DFT results

[rev-vdW-DF2] the reaction Al(iPr-amd)Cl2* → Al(iPr-amd)Cl* + Cl* on Al/Co-terminated CoAl(110), iPr-amd: N,N'-diisopropylacetamidinate (remark: this method puts whole depositions too far uphill; the program warned about an electronic state): reaction energy (each species adsorbed separately) = -0.68 eV
[r²SCAN+rVV10] amorphous InGaZnO4 with 6.9 OH per 100 Å² of surface, MoO2Cl2 adsorbed on a full inhibitor layer of (dimethylamino)trimethylsilane (bound by SiMe3(NMe2) + H* → SiC3H9* + C2H7N; 3.4 per nm²), less one molecule per cell,, 1.16 nm² supercell (remark: one patch of a glass that a learned potential made; the slab has a lower form): shortest distance from the molecule's O to the surface's H = 1.78 Å, shortest distance from the molecule's Mo to the surface's O = 2.09 Å, height of the precursor's Mo above the undisturbed layer's top heavy atom = -1.6 Å, net Bader charge of the adsorbed molecule = -0.18 e
[HSE06 ΔSCF on r²SCAN geometries] wurtzite GaN (P6_3mc, no. 186), As atom occupying a N lattice site paired with a P atom occupying a N lattice site (As_{N}–P_{N}), charge 0, atom: P with 4 Ga at 2.19 to 2.21 Å, part of the defect (remark: such values missed their lab check, which had only other elements): core-level P 2p binding-energy shift (relative to P on Ga's site at charge +2) = -6.31 eV
[RPBE] regular aluminum-oxygen bond near the interface of amorphous Al2O3 on amorphous SiO2, 0.6 Å into the amorphous Al2O3 from interface 1, total charge 0, reaction: Al-O + H2O → Al-OH + H-O (remark: one path at one site in one model; the bonds that change differ from those named; an end point may not be fully relaxed; the path dips below its end; not checked against measurements): reaction energy (final less initial state) = 0.55 eV
[ωB97M-V/C-PCM//B3LYP-D4] cleavage of the Sn–O bond by H2SO4 in water for the Sn(OH)3-OSn(OH)3 cluster model of SnO2, reactants plus 3 explicit H2O, preformed etchant complex conc. 1 M, incoming group attaches to the metal first (remark: this method missed its lab check; the change with temperature is unreliable; the metal has fewer neighbors than in many solids, so may react far more easily than its film; the metal may hold too few waters; ωB97M-V's barriers on metals are below measured ones; forms with a further bridge, which can be much lower, were left out): log10 of the Eyring rate per bond in s⁻¹ (80 °C, 1 mol/L of preassociated etchant) = 3.3, log10 of the Eyring rate per bond in s⁻¹ (160 °C, 1 mol/L of preassociated etchant) = 5.2
[r²SCAN+rVV10] Ga- and F-doped o-Hf0.5Zr0.5O2 (Pca2₁), Ga on 6.25% of cation sites and F on 3.12% of anion sites, fully relaxed, single Hf15Zr15Ga2O62F2 SQS: mean Bader charge of Ga = 2.01 e, mean Bader charge of Hf = 2.73 e, mean Bader charge of Zr = 2.69 e, mean Bader charge of O = -1.35 e, mean Bader charge of F = -0.80 e
[rev-vdW-DF2] CCCCHO adsorbed on Mo(110): net Bader charge on the adsorbate = -2.22 e, work function change on adsorption (one adsorbate per 1.12 nm²) = -0.09 eV, highest harmonic wavenumber of the adsorbate = 3048 cm-1
[r²SCAN+rVV10] (01-12) surface of α-AlF3 at its pentacoordinate site, reaction Al* + F* + NH3(g) → Al(NH2)* + HF(g) at a top Al atom (originally bonded to 5 F), 1.92 nm² surface cell (remark: not checked against measurements): reaction energy of the ligand's uptake = 0.50 eV
[ωB97M-V/SMD//B3LYP-D4] cleavage of the Ga–P bond by HF in water for the Ga(OH)2(H2O)-PH2 cluster model of GaP, 1 M etchant, 4 more waters treated explicitly, bond from the metal to the incoming group forms first (remark: this method missed its lab check; includes the metal's uptake of water; the metal may hold too few waters): electronic energy of the product complex relative to the separated reactants = -90.0 kJ/mol
[rev-vdW-DF2] CO on Se's site in free-standing monolayer InSe (remark: the same atoms are lower as another defect; such values missed their lab check): transition level above valence band (-1/-2) = 2.15 eV, transition level below conduction band (-1/-2) = -0.69 eV, transition level relative to the vacuum level (-1/-2) = -4.01 eV
[r²SCAN+rVV10] substrate-free HfO2 film with a thickness of 5 cation layers, cut parallel to the (100) plane of the polar Pca21 crystal, polar axis along c, clean surfaces (remark: not checked against measurements): surface stress along the cell's 5.01 Å edge (positive if tensile) = 1.23 N/m, surface stress perpendicular to the cell's 5.01 Å edge (positive if tensile) = 1.06 N/m, magnitude of the shear surface stress along the cell's 5.01 Å edge = 0.02 N/m
[HSE06] diamond-cubic Ge (Fd-3m, no. 227), substitutional O impurity (O_{Ge}), charge-neutral defect, O displaced from the lattice site after relaxation (remark: from a small supercell, whose images affect the defect strongly; rough, as an atom is too loosely held to be harmonic; rough, as it relaxed to another structure than r2SCAN's; that move may be an artifact of one k-point; rough, as its distortion may be an artifact of one k-point): stretching force constant between O and Ge (the nearest Ge among the neighbors of O and of its starting site) = 3.7 eV/Å², stretching force constant between O and Ge (the 2nd to 3rd nearest Ge among the neighbors of O and of its starting site) = 0.4 eV/Å², stretching force constant between O and Ge (the 4th nearest Ge among the neighbors of O and of its starting site) = 0.6 eV/Å²